| Compound | Space group | Case | Theory | Remark | Result |
|---|---|---|---|---|---|
| copper dialuminide | I4/mcm | vacancy-mediated iridium diffusion, begun from Ir on an Al site and an Al vacancy, lowest pair configuration with Ir relocated to an Cu site | RPBE on r²SCAN geometries | not checked against measurements; a lower, disordered structure isn't counted; activation energies built on it missed their lab check | migration barrier (in all three dimensions) 1.11 eV; top of the highest hop in which the guest moves (above the lowest guest-vacancy pair) 1.11 eV |
| monoclinic HfO2 | P21/c | Si on Hf's site next to Sn on Hf's site, charge +1, spin 1/2, about C1 symmetry, nucleus: Hf with 7 O at 2.02 to 2.28 Å, 2.15 Å from the atom with the most spin | HSE06 | - | net spin on the atom (in its Voronoi cell) -0.004 electrons; net d spin on the atom (in its PAW sphere) -0.005 electrons |
| orthorhombic (Pca2_1) Hf0.5Zr0.5O2(001) ferroelectric capacitor with Cu(111) electrodes at zero bias | - | 8 cation planes thick, ordered alloy, fcc Cu strained to fit the film, abrupt single-domain model, polarization counted from cubic fluorite, polarized from bottom to top, with one O moved from the film's outermost layer into the electrode at the top interface, one per 79 Å², neutral cell, planes counted from the interface that the polarization points away from | r²SCAN+rVV10 | not checked against measurements | density of states at the Fermi level in cation plane 1 0.050 per eV per cation; density of states at the Fermi level in cation plane 2 0.0024 per eV per cation; density of states at the Fermi level in cation plane 3 0.00015 per eV per cation; density of states at the Fermi level in cation plane 4 1.5e-05 per eV per cation; density of states at the Fermi level in cation plane 5 3.9e-05 per eV per cation; density of states at the Fermi level in cation plane 6 0.00060 per eV per cation |
| Rh(CF3C(O)CC(CF3)O)/Rh(100) | - | - | optB88-vdW//rev-vdW-DF2 | the same calculation in rev-vdW-DF2 missed its lab check; a bond is so stretched that an adsorbate may be little more than its pieces; a ligand is bound by another atom than usual | formation energy (against Rh(s), H2O(g), CH4(g), HF(g) and H2(g)) 8.81 eV |
| amorphous phase of In-Ga-Zn-O with 2:3:1 cation stoichiometry | - | In atom (neighbours O at 2.12, 2.12, 2.18, 2.19, 2.22 and 2.23 Å; nearest metal Ga at 3.14 Å; 2.6 Å from the defect) at interstitial H (charge +1; as a hydroxyl; nearest metals Ga at 2.5 Å, In at 2.6 Å, In at 2.8 Å, In at 2.8 Å and In at 3.1 Å) | HSE06 on r²SCAN geometries | such values missed their lab check, which had only other elements; a learned potential made the glass; the sign means little, as η is near 1 | quadrupole coupling C_Q of ¹¹⁵In 89 MHz; field-gradient asymmetry η 0.88 |
| freestanding (110)-oriented monoclinic Hf0.5Zr0.5O2 (P21/c) thin film with a thickness of 8 cation layers | - | layered Hf/Zr ordering, 1 adsorbed HF per face, 38 Å² surface cell | r²SCAN+rVV10 | not checked against measurements | surface energy (mean of both faces, relative to the crystal and free HF at 0 K) 0.73 J/m²; energy relative to the bulk monoclinic (P21/c) phase and free HF at 0 K 217.3 meV per cation; energy of the crystal that it was cut from relative to the bulk monoclinic (P21/c) phase 0.4 meV per cation; energy change from the bare film (per HF taken up, negative if favorable) -2.566 eV |
| In-site-doped InP (F-43m) with 6.1×10²⁰ Ti atoms per cm³ (3.12% of that sublattice) | - | periodic array of neutral dopants, undoped r2SCAN+rVV10 lattice, site symmetry -42m, no SOC | LAK on r²SCAN geometries | not checked against measurements; another form is close in energy, and other methods may prefer it | mean energy of the majority-spin Ti d level in the conduction band (above the valence band edge) 2.23 eV; bottom of the majority-spin Ti d level in the conduction band (above the valence band edge) 1.95 eV; top of the majority-spin Ti d level in the conduction band (above the valence band edge) 3.07 eV; filling of the majority-spin Ti d level in the conduction band 0.0 %; share on Ti of the majority-spin Ti d level in the conduction band 57 % |
| Si(100)-(2×1):H,OH with one of each on every dimer and all OH along the same edge of the row | - | C atom (in C12H33HfN4; bonded to 3 H and N; one of 4 alike) of reacted Hf(NEtMe)4 (turned into C12H33HfN4 (with H from the slab, on O)), surface concentration Γ = 0.42 nm⁻² | r²SCAN ΔSCF on r²SCAN+rVV10 geometries | not checked against measurements; the surface is metastable, as it has a lower form; other products may be lower | core-level C 1s binding-energy shift (relative to C bonded to 3 H and N in gaseous Hf(NEtMe)4, a mean over 4 such atoms) -1.31 eV; initial-state part of the C 1s shift (relative to C bonded to 3 H and N in gaseous Hf(NEtMe)4, a mean over 4 such atoms) 0.10 eV; final-state (screening) part of the C 1s shift (relative to C bonded to 3 H and N in gaseous Hf(NEtMe)4, a mean over 4 such atoms) -1.41 eV |